First-principles data

Formula, Space group, System, Theory, Remark, Result
tetragonal PbGe₇ (lead germanide), No. 115, -, rMS-RPBEl, -, density of states within about 0.2 eV of the Fermi energy 0.073 states/eV per atom
hexagonal SnReS₂Se₂, No. 187, -, HSE, -, density of states within about 0.2 eV of the Fermi energy 0.304 states/eV per atom
tetragonal intermetallic In₂PtAg, No. 123, -, r²SCAN, -, density of states within about 0.2 eV of the Fermi energy 0.272 states/eV per atom; Hill shear modulus 14.00 GPa; polycrystalline Young's modulus (Hill) 40.18 GPa; νH 0.435
tetragonal BaAuCuGe₂ (barium gold copper germanide), No. 119, -, GGA-PBEsol, -, density of states within about 0.2 eV of the Fermi energy 0.374 states/eV per atom; Drude plasma energy ħω_p averaged over directions 5.124 eV; Drude ħω_p (ab-plane component) 4.763 eV; c-axis Drude plasma frequency 5.779 eV; ρ0λ averaged over transport directions 14.75 10⁻¹⁶ Ω m²; ρ0λ within the basal plane 16.20 10⁻¹⁶ Ω m²
Zr4SbC2As, P-6m2, -, GGA-PBEsol, "doubtful: the average over energy may be far from the value at the Fermi level itself, and can even change the other way", density of states within about 0.2 eV of the Fermi energy 0.478 states/eV per atom
Heusler ScPd₂Sn, -, +3% axial strain along [001] at fixed cross-section, rev-vdW-DF2, -, "density of states within about 0.2 eV of the Fermi energy 0.526 states/eV per atom; avg. Fermi velocity vF 4.795 10⁵ m/s; energy relative to the unstrained structure 6.655 meV atom⁻¹; σ (uniaxial, tension positive) 3.791 GPa"
monoclinic SnPbGe₃Si₃, No. 6, -2% equibiaxial strain in (001), r²SCAN, -, density of states within about 0.2 eV of the Fermi energy 0.062 states/eV per atom; energy relative to the unstrained structure 9.183 meV atom⁻¹; mean in-plane stress σ∥ (positive = tensile) -2.906 GPa
ThCr2Si2-type SrCo2Si2, I4/mmm, -, LDA, -, density of states within about 0.2 eV of the Fermi energy 0.451 states/eV per atom
TaNb2SiC4, P3m1, -, r2SCAN+rVV10, -, density of states within about 0.2 eV of the Fermi energy 0.469 states/eV per atom
tetragonal intermetallic La₃ZnIn₂, No. 123, -, GGA-PBEsol, -, density of states within about 0.2 eV of the Fermi energy 0.869 states/eV per atom; Hill shear modulus 23.14 GPa; polycrystalline Young's modulus (Hill) 60.46 GPa; C11 67.08 GPa; C12 40.28 GPa; C13 47.09 GPa
monoclinic ordered InP₀.₅Sb₀.₅, No. 12, -, LDA (VWN), -, density of states within about 0.2 eV of the Fermi energy 0.473 states/eV per atom; avg. Fermi velocity vF 8.125 10⁵ m/s
rhombohedral Ta₂C (tantalum carbide), No. 166, cell parameters taken from Zr₂C, LDA, -, density of states within about 0.2 eV of the Fermi energy 0.614 states/eV per atom; avg. Fermi velocity vF 2.803 10⁵ m/s